TiTaMo3 [Fmm2], (100) surface, 9.5 Å film by DFT (PBEsol) => density of states within about 0.2 eV of the Fermi level 1.192 states/eV per atom
Rh5Co(10-10) [No. 164], d_slab = 6.9 Å by DFT (PBEsol) => density of states within about 0.2 eV of the Fermi level 1.639 states/eV per atom, spin polarisation near the Fermi level -1.86 %, largest spin moment on one atom 1.798 μB
AlB2-type VB2(10-11), d_slab = 7.8 Å by hybrid DFT (HSE06) => density of states within about 0.2 eV of the Fermi level 0.176 states/eV per atom
ordered Sc2S0.5Te2.5 [No. 12] by HSE03 => density of states within about 0.2 eV of the Fermi level 0.119 states/eV per atom
ordered W0.6Mo0.4(0001) [No. 166], d_slab = 9.1 Å by DFT (PBEsol) => density of states within about 0.2 eV of the Fermi level 0.682 states/eV per atom
RuIr2Cu2Al4 [I-4m2], (100) surface, 8.1 Å film by DFT (r2SCAN) => density of states within about 0.2 eV of the Fermi level 0.530 states/eV per atom
Cu2HfP2 [No. 164] by vdW-DF2 => density of states within about 0.2 eV of the Fermi level 0.120 states/eV per atom
Pt2AuCu [No. 166] by hybrid DFT (HSE06) => density of states within about 0.2 eV of the Fermi level 0.333 states/eV per atom, mean Fermi velocity 9.940 10⁵ m/s
Nb4Sn3(1 0 1) [No. 139], d_slab = 3.5 Å by DFT (PBEsol) => density of states within about 0.2 eV of the Fermi level 0.971 states/eV per atom
YPd2Ga, (100) film, thickness ~7 Å, In replacing the outermost Ga atoms by BEEF-vdW => density of states within about 0.2 eV of the Fermi level 0.624 states/eV per atom
GaAlAsSb [Cm], (010) surface, 8.0 Å film by MS1 => density of states within about 0.2 eV of the Fermi level 0.456 states/eV per atom
Hf2GeN(11-20) [No. 194], d_slab = 4.8 Å by DFT (PBEsol) => density of states within about 0.2 eV of the Fermi level 0.572 states/eV per atom
Pd2Au2Bi(1 0 0) [No. 127], d_slab = 14.5 Å by DFT (PBEsol) => density of states within about 0.2 eV of the Fermi level 0.522 states/eV per atom
Ni4ZnAl3 [P4/mmm], (110) surface, 4.0 Å film by hybrid DFT (HSE06) (remark: doubtful) => density of states within about 0.2 eV of the Fermi level 0.454 states/eV per atom
Sc4Zn3Si(10-10) [No. 166], d_slab = 6.7 Å by DFT (PBEsol) => density of states within about 0.2 eV of the Fermi level 0.912 states/eV per atom
La2SnO, (001) film, approximately 9 Å thick, indexed in the ordered unit cell, with Lu on the outermost La sites by DFT (PBEsol) => density of states within about 0.2 eV of the Fermi level 0.277 states/eV per atom